Calculated properties

gas-phase dissociative electron attachment e⁻ + BEt3 → BEt2⁻ + C2H5 | B2GP-PLYP-D3(BJ)//ωB97X-D3(BJ) (remark: not checked against measurements) | thermochemical threshold energy at 0 K: 3.97 eV
the gas-phase dissociative ionization e⁻ + NH → N⁺ + H + 2 e⁻ | ωB97M-V//ωB97X-D3(BJ) (remark: not checked against measurements) | thermochemical threshold energy at 0 K: 17.98 eV
gas-phase dissociative ionization e⁻ + Sb(NMe2)3 → Sb(NMe2)2⁺ + NMe2 + 2 e⁻ | B2GP-PLYP-D3(BJ)//ωB97X-D3(BJ) (remark: not checked against measurements) | thermochemical threshold energy at 0 K: 8.24 eV
the gas-phase dissociative electron attachment e⁻ + C2F5I → CF2I + CF3⁻, parent molecule: pentafluoroiodoethane | B2GP-PLYP-D3(BJ)//ωB97X-D3(BJ) (remark: not checked against measurements) | thermochemical threshold energy at 0 K: 2.08 eV
dipolar dissociation (DD) channel e⁻ + Ga(OH)2 → [OH]⁻ + [Ga(OH)]⁺ + e⁻ (gas phase) | CCSD(T)//ωB97X-D3(BJ) (remark: not checked against measurements) | thermochemical threshold energy at 0 K: 10.04 eV
the gas-phase dissociative ionization e⁻ + CaBr2 → CaBr⁺ + Br + 2 e⁻ | PBE0-D3(BJ)//ωB97X-D3(BJ) (remark: not checked against measurements) | thermochemical threshold energy at 0 K: 10.29 eV
WBr3⁺ + O + 2e⁻ channel in electron ionization of gaseous WOBr3 | r2SCAN-D4//ωB97X-D3(BJ) (remark: not checked against measurements; a ground state's spin is unsure) | thermochemical threshold energy at 0 K: 15.08 eV
gas-phase dissociative electron attachment e⁻ + GaMe(NH3) → Ga(NH3)⁻ (as loosely held pieces) + CH3 | CCSD(T)//ωB97X-D3(BJ) (remark: not checked against measurements) | thermochemical threshold energy at 0 K: 2.52 eV
the gas-phase ion-pair formation e⁻ + ZrCl3(dmp) → ZrCl3⁻ + dmp⁺ (rearranged) + e⁻, dmp: 3-dimethylaminopropyl | ωB97M-V//ωB97X-D3(BJ) (remark: not checked against measurements; a ground state's spin is unsure) | thermochemical threshold energy at 0 K: 7.29 eV
the gas-phase ion-pair formation e⁻ + AsMe3 → AsMe2⁺ + CH3⁻ + e⁻ | PBE0-D3(BJ)//ωB97X-D3(BJ) (remark: not checked against measurements) | thermochemical threshold energy at 0 K: 10.62 eV
gas-phase dissociative ionization e⁻ + IrCp(cod) → Ir(cod)⁺ + Cp + 2 e⁻, cod: 1,5-cyclooctadiene | r2SCAN-D4//ωB97X-D3(BJ) (remark: not checked against measurements) | thermochemical threshold energy at 0 K: 10.58 eV
gas-phase dissociative electron attachment e⁻ + SiHMe2 → SiHMe + CH3⁻ | PBE0-D3(BJ)//ωB97X-D3(BJ) (remark: not checked against measurements) | thermochemical threshold energy at 0 K: 2.96 eV
the gas-phase dissociative ionization e⁻ + GeH2(NHMe2) → GeH(NHMe2) + H⁺ + 2 e⁻ | r2SCAN-D4//ωB97X-D3(BJ) (remark: not checked against measurements) | thermochemical threshold energy at 0 K: 16.56 eV
gas-phase dissociative ionization e⁻ + Ni(EtCp)H → Ni(EtCp)⁺ + H + 2 e⁻ | B2GP-PLYP-D3(BJ)//ωB97X-D3(BJ) (remark: not checked against measurements; a ground state's spin is unsure) | thermochemical threshold energy at 0 K: 9.44 eV
gas-phase EI fragmentation pathway YH2(OH) + e⁻ → [YH2]⁺ + OH + 2e⁻ | CCSD(T)//ωB97X-D3(BJ) (remark: not checked against measurements) | thermochemical threshold energy at 0 K: 11.92 eV
the gas-phase dissociative ionization e⁻ + SiI3 → SiI2 + I⁺ + 2 e⁻ | r2SCAN-D4//ωB97X-D3(BJ) (remark: not checked against measurements) | thermochemical threshold energy at 0 K: 12.19 eV
gas-phase dissociative electron attachment e⁻ + SnMe2Cl2 → SnMeCl2 + CH3⁻ | PBE0-D3(BJ)//ωB97X-D3(BJ) (remark: not checked against measurements) | thermochemical threshold energy at 0 K: 2.88 eV
gas-phase dissociative electron attachment e⁻ + Ta(NtBu)Cl → Ta(NtBu) + Cl⁻ | PBE0-D3(BJ)//ωB97X-D3(BJ) (remark: not checked against measurements) | thermochemical threshold energy at 0 K: 1.09 eV
gas-phase dissociative ionization e⁻ + CoCp(OH2) → Co(OH2) + Cp⁺ + 2 e⁻ | B2GP-PLYP-D3(BJ)//ωB97X-D3(BJ) (remark: not checked against measurements) | thermochemical threshold energy at 0 K: 11.79 eV
the gas-phase ion-pair formation e⁻ + CH2=CMeCOOMe → CH3C(CH2)CO⁺ + OCH3⁻ + e⁻, parent molecule: methyl methacrylate | CCSD(T)//ωB97X-D3(BJ) (remark: not checked against measurements) | thermochemical threshold energy at 0 K: 9.40 eV
gas-phase ion-pair formation e⁻ + GaMe2(OEt) → GaMe2⁺ + OEt⁻ + e⁻ | PBE0-D3(BJ)//ωB97X-D3(BJ) (remark: not checked against measurements) | thermochemical threshold energy at 0 K: 8.29 eV
Ta(O)H⁺ + H + 2e⁻ channel in electron ionization of gaseous Ta(O)H2 | B2GP-PLYP-D3(BJ)//ωB97X-D3(BJ) (remark: not checked against measurements; a ground state's spin is unsure) | thermochemical threshold energy at 0 K: 10.86 eV
gas-phase dissociative electron attachment e⁻ + AlMe2(dmp) → AlMe(dmp)⁻ + CH3, dmp: 3-dimethylaminopropyl | PBE0-D3(BJ)//ωB97X-D3(BJ) (remark: not checked against measurements) | thermochemical threshold energy at 0 K: 3.39 eV
gas-phase dissociative electron attachment e⁻ + InHEt → InH + C2H5⁻ | CCSD(T)//ωB97X-D3(BJ) (remark: not checked against measurements) | thermochemical threshold energy at 0 K: 1.10 eV
gas-phase dissociative ionization e⁻ + SiMe(NCO) → SiMe + NCO⁺ + 2 e⁻ | r2SCAN-D4//ωB97X-D3(BJ) (remark: not checked against measurements) | thermochemical threshold energy at 0 K: 16.42 eV
gas-phase electron-impact dissociative ionization ReS3 + e⁻ → S⁺ + ReS2 + 2e⁻ | B2GP-PLYP-D3(BJ)//ωB97X-D3(BJ) (remark: not checked against measurements; spin-contaminated) | thermochemical threshold energy at 0 K: 15.52 eV
gas-phase ion-pair formation e⁻ + MoOCl(NMe2) → MoOCl⁻ + NMe2⁺ + e⁻ | CCSD(T)//ωB97X-D3(BJ) (remark: not checked against measurements; some of this molecule's thresholds have a large triples correction; a ground state's spin is unsure; the ion is taken intact, though it has a lower isomer) | thermochemical threshold energy at 0 K: 10.83 eV
Ga(NH3)⁺ + Cl + 2e⁻ channel in electron ionization of gaseous GaCl(NH3) | PBE0-D3(BJ)//ωB97X-D3(BJ) (remark: not checked against measurements) | thermochemical threshold energy at 0 K: 9.76 eV
formation of the GeCl2I⁺/Cl⁻ ion pair in electron collisions with free GeCl3I molecules | PBE0-D3(BJ)//ωB97X-D3(BJ) (remark: not checked against measurements) | thermochemical threshold energy at 0 K: 8.26 eV
gas-phase dissociative electron attachment e⁻ + SiCl3(StBu) → SiCl3⁻ + StBu | PBE0-D3(BJ)//ωB97X-D3(BJ) (remark: not checked against measurements) | thermochemical threshold energy at 0 K: 0.84 eV
gas-phase dissociative ionization e⁻ + PMe2(iPr) → PMe(iPr) + CH3⁺ + 2 e⁻ | B2GP-PLYP-D3(BJ)//ωB97X-D3(BJ) (remark: not checked against measurements) | thermochemical threshold energy at 0 K: 12.82 eV
gas-phase dissociative ionization e⁻ + SiF3(OEt) → SiF2(OEt) + F⁺ + 2 e⁻ | CCSD(T)//ωB97X-D3(BJ) (remark: not checked against measurements) | thermochemical threshold energy at 0 K: 24.43 eV